compound  case  functional  remark  result
amorphous oxide of In and Zn in the atomic ratio 1:5  In atom (neighbours O at 2.07, 2.07, 2.09, 2.12 and 2.50 Å; nearest metal Zn at 3.13 Å; 3.57 Å from the defect) at interstitial H (charge 0; as H on metal; nearest metals Zn at 1.7 Å, Zn at 1.7 Å, Zn at 2.6 Å, Zn at 2.8 Å and Zn at 2.9 Å)  LAK on r2SCAN geometries  a learned potential made the glass; this form is never the stable one in HSE06  local s spin magnetization inside the PAW sphere -0.001 electrons; p spin population ρ_p inside the atom's PAW sphere -0.002 electrons; d-orbital spin population in the atom's PAW sphere 0.001 electrons
amorphous InGaZnO4 (cooled at 270 K/ps)  Ga atom (neighbours O at 1.83, 1.83 and 1.88 Å; nearest metal Zn at 2.83 Å; 1.61 Å from the defect) with the most spin in its sphere at an O vacancy (charge +1; the missing O was bonded to 1 In, 1 Ga and 2 Zn; nearest metals Ga at 1.6 Å, Zn at 2.1 Å, In at 2.3 Å, Zn at 2.7 Å and Ga at 3.4 Å)  LAK on r2SCAN geometries  a learned potential made the glass; the structure isn't a minimum in HSE06; this form is never the stable one in HSE06  local s spin magnetization inside the PAW sphere 0.090 electrons; p spin population ρ_p inside the atom's PAW sphere 0.103 electrons; d-orbital spin population in the atom's PAW sphere 0.004 electrons
amorphous indium gallium zinc oxide with an atomic ratio of In:Ga:Zn = 1:2:1  H atom (neighbours Ga at 1.60 Å (which has 3 O), Ga at 2.20 Å (3 O), In at 2.23 Å (4 O); nearest O at 2.65 and 2.69 Å) at an O vacancy holding one H (charge 0; as H on metal; the missing O was bonded to 1 In, 2 Ga and 1 Zn; nearest metals Ga at 1.7 Å, In at 1.8 Å, Ga at 2.1 Å, Zn at 2.6 Å and Zn at 3.6 Å)  HSE06 on r2SCAN geometries  a learned potential made the glass; this form is never the stable one in HSE06  local s spin magnetization inside the PAW sphere 0.029 electrons
amorphous indium gallium zinc oxide with an atomic ratio of In:Ga:Zn = 10:1:1  In atom (neighbours O at 2.19, 2.20, 2.21, 2.22, 2.24 and 2.33 Å; nearest metal Zn at 3.02 Å; 4.65 Å from the defect) at an O vacancy (charge +1; the missing O was bonded to 3 In and 1 Zn; nearest metals In at 2.2 Å, In at 2.2 Å, Zn at 2.7 Å, In at 2.8 Å and Zn at 3.7 Å)  HSE06 on r2SCAN geometries  a learned potential made the glass; this form is never the stable one in HSE06  local s spin magnetization inside the PAW sphere 0.005 electrons; p spin population ρ_p inside the atom's PAW sphere 0.004 electrons; d-orbital spin population in the atom's PAW sphere 0.002 electrons
amorphous Ga-Zn oxide (Ga:Zn = 1:1)  Ga atom (neighbours O at 1.82, 1.83, 1.83 and 1.88 Å; nearest metal Ga at 3.03 Å; 2.47 Å from the defect) at interstitial H (charge 0; as H on metal; nearest metals Zn at 1.8 Å, Zn at 1.9 Å, Ga at 2.5 Å, Ga at 3.2 Å and Zn at 3.5 Å)  r²SCAN  a learned potential made the glass; the structure isn't a minimum in HSE06; this form is never the stable one in HSE06  local s spin magnetization inside the PAW sphere -0.002 electrons; p spin population ρ_p inside the atom's PAW sphere -0.004 electrons; d-orbital spin population in the atom's PAW sphere -0.001 electrons
amorphous indium gallium zinc oxide with an atomic ratio of In:Ga:Zn = 1:3:2  Zn atom (neighbours O at 1.91, 1.93, 1.93 and 2.04 Å; nearest metal Zn at 2.90 Å; 3.13 Å from the defect) at interstitial H (charge 0; as H on metal; nearest metals Zn at 1.8 Å, Ga at 1.9 Å, Ga at 2.8 Å, Ga at 2.8 Å and Zn at 3.1 Å)  r²SCAN  a learned potential made the glass; this form is never the stable one in HSE06  local s spin magnetization inside the PAW sphere -0.003 electrons; p spin population ρ_p inside the atom's PAW sphere -0.003 electrons; d-orbital spin population in the atom's PAW sphere 0.018 electrons
amorphous oxide of Ga and Zn in the atomic ratio 5:1  O atom (neighbours Ga at 1.87 Å (which has 4 O), Ga at 1.88 Å (3 O), Zn at 2.08 Å (4 O), Zn at 2.23 Å (5 O); 3.48 Å from the defect) at an O vacancy holding one H (charge 0; as H on metal; the missing O was bonded to 3 Ga; nearest metals Ga at 1.7 Å, Ga at 2.2 Å, Ga at 2.4 Å, Ga at 3.1 Å and Zn at 3.5 Å)  HSE06 on r2SCAN geometries  a learned potential made the glass; this form is never the stable one in HSE06  local s spin magnetization inside the PAW sphere 0.011 electrons; p spin population ρ_p inside the atom's PAW sphere 0.054 electrons
amorphous oxide of In and Zn in the atomic ratio 1:3  In atom (neighbours O at 2.17, 2.23, 2.23, 2.25, 2.28 and 2.31 Å; nearest metal Zn at 2.89 Å; 4.71 Å from the defect) at an O vacancy (charge +1; the missing O was bonded to 1 In and 3 Zn; nearest metals In at 1.9 Å, Zn at 2.2 Å, Zn at 2.5 Å, Zn at 2.5 Å and In at 3.3 Å)  r²SCAN  a learned potential made the glass; it may ionize in a larger cell; this form is never the stable one in HSE06  local s spin magnetization inside the PAW sphere 0.009 electrons; p spin population ρ_p inside the atom's PAW sphere 0.000 electrons; d-orbital spin population in the atom's PAW sphere 0.000 electrons
amorphous In-Zn oxide (In:Zn = 1:1)  O atom (neighbours Zn at 1.96 Å (which has 4 O), Zn at 2.08 Å (4 O), In at 2.19 Å (6 O), In at 2.30 Å (4 O); 3.78 Å from the defect) at an O vacancy (charge +1; the missing O was bonded to 1 In and 2 Zn; nearest metals Zn at 1.8 Å, In at 2.0 Å, Zn at 2.3 Å, Zn at 3.4 Å and Zn at 3.5 Å)  LAK on r2SCAN geometries  a learned potential made the glass; this form is never the stable one in HSE06  local s spin magnetization inside the PAW sphere 0.004 electrons; p spin population ρ_p inside the atom's PAW sphere 0.052 electrons
amorphous Ga2O3 (a-Ga2O3)  O atom (neighbours Ga at 1.82 Å (which has 4 O), Ga at 1.82 Å (4 O); H at 1.94 Å; 1.94 Å from the defect) with the most spin in its sphere at interstitial H (charge 0; as H on metal; nearest metals Ga at 1.8 Å, Ga at 2.5 Å, Ga at 2.5 Å, Ga at 2.8 Å and Ga at 3.0 Å)  HSE06 on r2SCAN geometries  a learned potential made the glass; this form is never the stable one in HSE06  local s spin magnetization inside the PAW sphere 0.009 electrons; p spin population ρ_p inside the atom's PAW sphere 0.311 electrons
amorphous indium gallium zinc oxide with an atomic ratio of In:Ga:Zn = 1:3:6  Zn atom (neighbours O at 1.84, 1.90 and 1.98 Å; nearest metal Ga at 2.68 Å; 2.21 Å from the defect) at an O vacancy (charge +1; the missing O was bonded to 2 Ga and 2 Zn; nearest metals Ga at 1.8 Å, Zn at 2.2 Å, Zn at 2.4 Å, Ga at 3.0 Å and Zn at 3.1 Å)  r²SCAN  a learned potential made the glass; it may ionize in a larger cell; this form is never the stable one in HSE06  local s spin magnetization inside the PAW sphere 0.004 electrons; p spin population ρ_p inside the atom's PAW sphere 0.015 electrons; d-orbital spin population in the atom's PAW sphere 0.014 electrons
amorphous indium gallium zinc oxide with an atomic ratio of In:Ga:Zn = 3:2:1  In atom (neighbours O at 2.04, 2.09, 2.20, 2.21 and 2.27 Å; nearest metal Ga at 3.01 Å; 4.7 Å from the defect) at interstitial H (charge 0; as H on metal; nearest metals Zn at 1.7 Å, Ga at 2.5 Å, In at 2.8 Å, Ga at 2.9 Å and In at 2.9 Å)  LAK on r2SCAN geometries  a learned potential made the glass; this form is never the stable one in HSE06  local s spin magnetization inside the PAW sphere 0.001 electrons; p spin population ρ_p inside the atom's PAW sphere 0.002 electrons; d-orbital spin population in the atom's PAW sphere 0.001 electrons
amorphous indium gallium zinc oxide with an atomic ratio of In:Ga:Zn = 2:1:3  In atom (neighbours O at 2.12, 2.13, 2.17 and 2.26 Å; nearest metal In at 3.16 Å; 2.06 Å from the defect) with the most spin in its sphere at an O vacancy (charge +1; the missing O was bonded to 2 In and 1 Zn; nearest metals In at 2.1 Å, In at 2.3 Å, Zn at 2.3 Å, In at 3.0 Å and In at 3.2 Å)  r²SCAN  a learned potential made the glass; this form is never the stable one in HSE06  local s spin magnetization inside the PAW sphere 0.107 electrons; p spin population ρ_p inside the atom's PAW sphere 0.072 electrons; d-orbital spin population in the atom's PAW sphere 0.007 electrons
amorphous indium gallium zinc oxide with an atomic ratio of In:Ga:Zn = 2:1:1  In atom (neighbours O at 2.12, 2.13, 2.21, 2.25, 2.25 and 2.35 Å; nearest metal Zn at 2.87 Å; 4.93 Å from the defect) at an O vacancy (charge +1; the missing O was bonded to 1 In, 1 Ga and 1 Zn; nearest metals Ga at 1.8 Å, In at 2.3 Å, Zn at 2.6 Å, Ga at 3.4 Å and Zn at 3.5 Å)  HSE06 on r2SCAN geometries  a learned potential made the glass; it may ionize in a larger cell; this form is never the stable one in HSE06  local s spin magnetization inside the PAW sphere 0.004 electrons; p spin population ρ_p inside the atom's PAW sphere 0.002 electrons; d-orbital spin population in the atom's PAW sphere 0.001 electrons
amorphous In-Ga-Zn oxide (In:Ga:Zn = 1:1:2)  Zn atom (neighbours O at 1.85, 1.92 and 2.02 Å; H at 1.65 Å; nearest metal Zn at 2.85 Å; 1.65 Å from the defect) at interstitial H (charge 0; as H on metal; nearest metals Zn at 1.6 Å, Zn at 2.1 Å, Zn at 2.8 Å, Zn at 3.2 Å and In at 3.3 Å)  HSE06 on r2SCAN geometries  a learned potential made the glass; the structure isn't a minimum in HSE06; this form is never the stable one in HSE06  local s spin magnetization inside the PAW sphere 0.001 electrons; p spin population ρ_p inside the atom's PAW sphere 0.024 electrons; d-orbital spin population in the atom's PAW sphere 0.097 electrons
amorphous indium gallium zinc oxide with an atomic ratio of In:Ga:Zn = 2:3:1  O atom (neighbours Ga at 1.84 Å (which has 3 O), Ga at 1.88 Å (4 O), In at 2.48 Å (6 O); 3.01 Å from the defect) at an O vacancy (charge +1; the missing O was bonded to 1 In and 2 Ga; nearest metals Ga at 1.8 Å, In at 2.3 Å, Ga at 2.6 Å, Ga at 3.4 Å and Ga at 3.8 Å)  HSE06 on r2SCAN geometries  a learned potential made the glass; this form is never the stable one in HSE06  local s spin magnetization inside the PAW sphere 0.006 electrons; p spin population ρ_p inside the atom's PAW sphere 0.062 electrons
amorphous oxide of In and Ga in the atomic ratio 1:2  Ga atom (neighbours O at 1.87, 1.90, 1.93, 1.98 and 2.02 Å; nearest metal Ga at 2.86 Å; 4.14 Å from the defect) at an O vacancy (charge +1; the missing O was bonded to 2 Ga; nearest metals Ga at 1.7 Å, Ga at 1.9 Å, Ga at 2.6 Å, In at 3.3 Å and In at 3.6 Å)  LAK on r2SCAN geometries  a learned potential made the glass; this form is never the stable one in HSE06  local s spin magnetization inside the PAW sphere 0.002 electrons; p spin population ρ_p inside the atom's PAW sphere 0.003 electrons; d-orbital spin population in the atom's PAW sphere 0.002 electrons
amorphous indium gallium zinc oxide with an atomic ratio of In:Ga:Zn = 1:1:4  O atom (neighbours Zn at 1.88 Å (which has 4 O), In at 2.06 Å (3 O), In at 2.14 Å (5 O); 2.91 Å from the defect) at an O vacancy holding one H (charge 0; as H on metal; the missing O was bonded to 2 In and 2 Zn; nearest metals In at 1.9 Å, In at 2.2 Å, Zn at 2.3 Å, Zn at 2.5 Å and In at 3.5 Å)  r²SCAN  a learned potential made the glass; it may ionize in a larger cell; this form is never the stable one in HSE06  local s spin magnetization inside the PAW sphere 0.007 electrons; p spin population ρ_p inside the atom's PAW sphere 0.061 electrons
amorphous In-Ga oxide (In:Ga = 1:5)  O atom (neighbours Ga at 1.87 Å (which has 4 O), Ga at 1.87 Å (4 O), Ga at 1.92 Å (3 O); 3.24 Å from the defect) at an O vacancy (charge +1; the missing O was bonded to 3 Ga; nearest metals Ga at 1.7 Å, Ga at 2.7 Å, Ga at 2.7 Å, Ga at 3.2 Å and Ga at 3.3 Å)  r²SCAN  a learned potential made the glass; this form is never the stable one in HSE06  local s spin magnetization inside the PAW sphere 0.007 electrons; p spin population ρ_p inside the atom's PAW sphere 0.038 electrons
amorphous indium gallium zinc oxide with an atomic ratio of In:Ga:Zn = 1:4:1  Ga atom (neighbours O at 1.81, 1.81 and 1.87 Å; nearest metal Ga at 3.14 Å; 1.75 Å from the defect) with the most spin in its sphere at an O vacancy (charge +1; the missing O was bonded to 3 Ga; nearest metals Ga at 1.7 Å, Ga at 2.1 Å, Ga at 2.4 Å, Ga at 3.4 Å and In at 3.6 Å)  HSE06 on r2SCAN geometries  a learned potential made the glass; this form is never the stable one in HSE06  local s spin magnetization inside the PAW sphere 0.054 electrons; p spin population ρ_p inside the atom's PAW sphere 0.077 electrons; d-orbital spin population in the atom's PAW sphere 0.011 electrons
amorphous indium gallium zinc oxide with an atomic ratio of In:Ga:Zn = 3:1:2  Ga atom (neighbours O at 1.80, 1.82, 1.85 and 1.89 Å; nearest metal Zn at 2.84 Å; 2.59 Å from the defect) at interstitial H (charge 0; as H on metal; nearest metals Zn at 1.9 Å, In at 2.0 Å, Ga at 2.6 Å, In at 2.9 Å and Zn at 3.0 Å)  r²SCAN  a learned potential made the glass; the structure isn't a minimum in HSE06; this form is never the stable one in HSE06  local s spin magnetization inside the PAW sphere -0.002 electrons; p spin population ρ_p inside the atom's PAW sphere -0.003 electrons; d-orbital spin population in the atom's PAW sphere 0.000 electrons
amorphous indium gallium zinc oxide with an atomic ratio of In:Ga:Zn = 4:1:1  O atom (neighbours Ga at 1.86 Å (which has 4 O), Zn at 2.14 Å (5 O), In at 2.24 Å (5 O), In at 2.27 Å (5 O); 3.03 Å from the defect) at an O vacancy (charge +1; the missing O was bonded to 3 In; nearest metals In at 1.8 Å, In at 2.3 Å, In at 2.7 Å, In at 3.8 Å and In at 3.9 Å)  HSE06 on r2SCAN geometries  a learned potential made the glass; it may ionize in a larger cell; this form is never the stable one in HSE06  local s spin magnetization inside the PAW sphere 0.010 electrons; p spin population ρ_p inside the atom's PAW sphere 0.057 electrons
amorphous oxide of Ga and Zn in the atomic ratio 2:1  O atom (neighbours Ga at 1.86 Å (which has 5 O), Zn at 1.90 Å (4 O), Zn at 1.92 Å (3 O); 5.41 Å from the defect) at an O vacancy holding one H (charge 0; as H on metal; the missing O was bonded to 2 Ga and 1 Zn; nearest metals Zn at 1.8 Å, Ga at 1.8 Å, Ga at 2.4 Å, Ga at 3.0 Å and Ga at 3.3 Å)  r²SCAN  a learned potential made the glass; this form is never the stable one in HSE06  local s spin magnetization inside the PAW sphere 0.007 electrons; p spin population ρ_p inside the atom's PAW sphere 0.045 electrons
amorphous oxide of Ga and Zn in the atomic ratio 1:5  Zn atom (neighbours O at 1.86, 1.93 and 1.96 Å; nearest metal Ga at 2.52 Å; 2.68 Å from the defect) at an O vacancy holding one H (charge 0; as H on metal; the missing O was bonded to 1 Ga and 3 Zn; nearest metals Ga at 1.7 Å, Zn at 2.2 Å, Zn at 2.3 Å, Zn at 2.7 Å and Zn at 3.3 Å)  HSE06 on r2SCAN geometries  a learned potential made the glass; it may ionize in a larger cell; this form is never the stable one in HSE06  local s spin magnetization inside the PAW sphere 0.032 electrons; p spin population ρ_p inside the atom's PAW sphere 0.056 electrons; d-orbital spin population in the atom's PAW sphere 0.024 electrons